Calculated properties

| Compound | Space group | System | Functional | Remark | Result |
|---|---|---|---|---|---|
| orpiment (As2S3) | P21/c | sheet, 1 layer | PET-OMat-S (machine-learned potential) | doubtful: it includes the strain energy of another functional's geometry | formation energy -0.13 eV per atom |
| InGaAlP3 | Imm2 | - | DFT-r2SCAN | - | mean electron effective mass 0.17 electron masses |
| ZrTiSi2(0 1 0) surface | P21/m | thickness t = 7.4 Å | DFT-PBE | - | density of states within about 0.2 eV of the Fermi level 0.587 states/eV per atom |
| In3Ga2P3As2 | Cm | - | PET-MAD-S 1.6 (machine-learned potential) | - | volume 24.4 Å³ per atom |
| Au3In | - | (100)-oriented film, about 7 Å thick, with cobalt in place of the outermost gold | DFT-PBEsol | - | work function 4.61 eV |
| Hf2CH(11-20) surface | R-3m | thickness t = 8.2 Å | DFT-PBEsol | - | work function 3.42 eV |
| MgTe | Fm-3m | (001) surface, 9.0 Å film | TPSS | doubtful: it includes the strain energy of another functional's geometry | surface energy 0.29 J/m² |
| MoSTe | P3m1 | neutral Mo vacancy (site 4 of 4), 36-atom cell | rev-vdW-DF2 | - | mean outward shift of the defect site's first shell of neighbours -0.083 Å; largest shift of a host atom 0.109 Å |